DFT results

Sr2SeF2 (P-3m1, #164) / hybrid DFT (HSE06) / net magnetization 0.00 μ_B/atom
PbTeO3 (C2/c, #15) / hybrid DFT (HSE06) / calculated minimum direct band gap 4.29 eV / calculated SOC-corrected band gap 4.08 eV
SrLa2NiS2 (Cmcm, #63) / DFT (r2SCAN) / G 26 GPa / elastic modulus 68 GPa
AuP5O13 (Pc, #7) / r2SCAN+rVV10 / ρ 3.90 g/cc / energy relative to competing phases 34 meV/atom / cohesive energy of the solid 5.06 eV atom⁻¹
Ba2La(CO3)3F (P21/m) / DFT (r2SCAN) / G 33 GPa / elastic modulus 85 GPa
YCu4Al8 (I4/mmm, #139) / DFT (r2SCAN) / net magnetization 0.00 μ_B/atom
Co3Ga2(110) (P4/mmm, #123) / the study of adsorption in BEEF-vdW (on RPBE's structures) / BEEF-vdW error estimate for E_ads(O) 0.19 eV
HgMoO4 (C2/c) / hybrid DFT (HSE06) / calculated minimum direct band gap 3.84 eV
Ni10Zn8GeAs2 (P-3m1, #164) / DFT (r2SCAN) / enthalpy of formation -0.21 eV atom⁻¹
Zr2NiCuInSn (R3m, #160) / DFT (LDA) / enthalpy of formation -0.53 eV atom⁻¹
LiAg3Ta4O12 (Pm, #6) / DFT (r2SCAN) / B_0 159 GPa
Ca8Cd7As6Se6 (Pm), (10-3) surface / r2SCAN+rVV10 (remark: may be polar) / specific surface energy 0.68 J m-2
CaHf3N4 (Cmmm) / DFT (r2SCAN) / G 176 GPa / elastic modulus 423 GPa
Ir2SnSb (Pmmn), interstitial H / DFT (r2SCAN) / binding energy of a single interstitial H atom -0.49 eV / volume change on inserting one H atom -4.2 Å^3 / change in total cell magnetisation on addition of one hydrogen atom 0.00 Bohr magnetons
LuTe2 (P-3m1, #164) / rev-vdW-DF2 / net magnetization 0.00 μ_B/atom
LiRhCdSn (F-43m, #216) / DFT (r2SCAN) / volume per atom 16.7 Å^3/atom